Computed values

When an O atom (bonded to 1 In, 1 Ga and 1 Zn; 3.40 Å from the defect) at an O vacancy (charge +2; the missing O was bonded to 1 In and 2 Ga; nearest metals In at 2.5 Å, Ga at 2.6 Å, Ga at 2.8 Å, Zn at 3.3 Å and Zn at 3.3 Å) in amorphous InGaZnO4 of low density (4.75 g/cm³) is calculated with r2SCAN (remark: not checked against measurements; a learned potential made the glass; without the cell's charged background, about 0.2 eV higher per unit of positive charge; with the core hole its sign may differ), the initial-state O 1s core-level shift (CLS) from the mean O binding energy in the defect-free film is 0.41 eV and the defect-induced initial-state shift in the O 1s binding energy of the same atom is 0.41 eV.